First-principles data

GaAlAs₂(010) surface [#8], 6.0 Å film / PBEsol / average distance from each atom to its closest neighbor 2.453 Å / geometric slab thickness excluding atomic radii 4.516 Å / shortest interatomic contact 2.436 Å
RbHInBP₂O₉ [#2] / LAK (remark: doubtful: it includes the strain energy of another functional's geometry) / heat of formation -2.38 eV per atom
H₄FeMnO₄ [#10], free-standing 2D crystal, 2 layers / rVV10 (remark: not the ground state) / energy of cleavage 0.62 J m⁻²
M-type LuTaO₄(010) surface [#15], 10.9 Å film / HSE06@PBE / theoretical direct gap Eg,dir 5.666 eV
anhydrite (CaSO4) [Cmcm], (001) surface, 3.5 Å film / r2SCAN+D3(BJ) (remark: doubtful: it includes the strain energy of another functional's geometry) / surface energy γ 0.58 J m⁻²
Sc₂AlInN₄ [#65] / PBE / atomic volume 11.2 Å³ per atom
HfZrTiN₃ [#44], neutral Zr on the Hf site (ZrHf), 30-atom cell, from the pure elements / PBEsol / defect formation enthalpy ΔHf -0.02 eV
Ge₃Si₃N₈ [#6] / LDA / heat of formation -0.97 eV per atom
MgZn₂Te₃ [#44] / r2SCAN+D3(BJ) / atomic volume 29.7 Å³ per atom
SiO₂(010) surface [#33], 7.1 Å film / PBEsol / valence band maximum below the vacuum level 8.00 eV [observed: SiO2 (amorphous): ionisation energy 9.4 eV]
Te-I(0001) surface, 7.9 Å film / PBE (remark: doubtful: it includes the strain energy of another functional's geometry) / surface energy γ 0.61 J m⁻²
NbW₃S₄Se₄ [#8] / rev-vdW-DF2 / atomic volume 19.6 Å³ per atom